## Ag8In3 (C2/m), +2.4% shear strain between [100] and [010]
LDA results
density of states within about 0.4 eV of the Fermi level: 0.279 states/eV per atom

## WScMg2O6 (R3, no. 146), ordering with R3 symmetry, 100% of pairs unlike
WC results
density of states within about 0.4 eV of the Fermi level: 0.543 states/eV per atom

## ordered RhAl1.5In1.5 (Pmc2_1, no. 26), pressure: 2 GPa
v2-sregTM results
density of states within about 0.4 eV of the Fermi level: 0.355 states/eV per atom

## IrGe4 (P3_121, no. 152), biaxially strained by -1.5% in the (0001) plane
vdW-DF-cx results
density of states within about 0.4 eV of the Fermi level: 0.238 states/eV per atom